Computed values

Compound; Symmetry; Case; experiment; Method; Result
3C-SiC; F-43m; +3% biaxial strain in the (111) plane; unstrained SiC (3C, F-43m): smallest direct gap 6.0 eV (298 K); GW (G0W0@PBE); theoretical smallest direct gap 5.263 eV
tetragonal CdCrO₄ (cadmium chromate); I4₁/amd, No. 141; -; -; PBEsol; "lowest optical phonon at the zone centre (negative if imaginary) 28.90 cm⁻¹; mean electronic relative permittivity 4.642; long-wavelength refractive index (mean over directions) 2.155; birefringence (extraordinary less ordinary index) 0.045"
tetragonal RhO₂ (rhodium dioxide); I4₁/amd, No. 141; -; RhO2 (P42/mnm): density 7.2 g/cm³; PBEsol; "density 6.341 g/cm³; mean distance to the nearest neighbour 1.966 Å; lattice constant a 3.853 Å; lattice constant c 9.520 Å; shortest distance from Rh to another atom 1.966 Å"
cubic Al₅AgSe₈; F4̄3m, No. 216; -; -; PBE+D3; mean electron mass 0.09 electron masses
rhombohedral NaNbO₃ (sodium niobate); R3m, No. 160; -; NaNbO3 (perovskite, Pbcm): band gap 3.3 eV; RPBE; theoretical band gap 2.36 eV
Ge2OF5; C2/m; -; -; SevenNet-0 (machine-learned potential); "shear modulus (Hill average) 23.43 GPa; Young's modulus (Hill average) 62.65 GPa; Poisson's ratio (Hill average) 0.337; longitudinal speed of sound in a polycrystal 4.665 km/s; transverse speed of sound in a polycrystal 2.312 km/s; elastic Debye temperature 336.2 K"
tetragonal NiPtFeMn; P4mm, No. 99; -; -; r2SCAN; volume 13.2 Å³ per atom
orthorhombic ZrFeRbF₇; Cmcm, No. 63; -; -; r2SCAN; largest spin moment on one atom 3.730 μB
tetragonal GaOs₅Eu₂Si₈; I4/mmm, No. 139; -; -; PBE+U; energy of formation -0.16 eV per atom
orthorhombic TiTaN₂; Imm2, No. 44; -; -; PET-OMat-S (machine-learned potential); volume 10.4 Å³ per atom
ZrTiGe2Si2; F222; +1.5% biaxial strain in the (001) plane, other dimensions held; -; PBE; "mean distance to the nearest neighbour 2.671 Å; shortest distance from Si to its first shell of neighbours 2.660 Å; longest distance from Si to its first shell of neighbours 2.990 Å"
tetragonal CaTa₂O₆ (calcium metatantalate); P4₂/mnm, No. 136; -; -; MACE-MPA-0 (machine-learned potential); lowest optical phonon at the zone centre (negative if imaginary) 40.14 cm⁻¹